tetragonal MoKCs2BrF5 in I4mm | HSE06 hybrid DFT (remark: doubtful: two programs disagree under PBEsol) | maximum atom-resolved spin moment: 1.982 μB
tetragonal SnMnSr2O6 in I4/m, +2.4% (001) biaxial strain | DD-r2SCANH | maximum atom-resolved spin moment: 2.890 μB